DFT results

With PET-OMat-S+D3(BJ) (machine-learned potential), we obtain for ordered Cd₀.₅Mg₀.₅Se (P3m1) (+2.4% shear strain between [11-20] and [1-100]) a strain energy per atom of 0.655 meV/atom and a σ_shear of 0.328 GPa. With r2SCAN+D3(BJ), we obtain for Sr₂CaBr₆ (C2/m) (-0.75% uniaxial strain along [001]) a mean atomic volume of 33.8 Å³/atom.